Q: What does DFT-r2SCAN give for the 90° Shockley partial in ZnSe [F-43m] (Burgers vector 1/6⟨112⟩, line along ⟨110⟩, glide plane (111), core structure: glide set, unreconstructed, dipole array with cores 19 Å apart) (remark: not checked against measurements)?
A: The smallest Zn-Se bond distance at the Zn core is 2.34 Å and the maximum Zn–Se bond length at the Zn core is 2.64 Å.